crystal & symmetry & case & method & WF [eV] \\
\hline
niobium sulfide NbS$_{2}$ & #160 & ultrathin sheet, 1-layer-thick film & HSE06+D3(BJ) & 5.40 \\
SrZnGa$_{2}$Sn intermetallic & #44 & (100) face, 6.7 Å thick film & HISS & 4.13 \\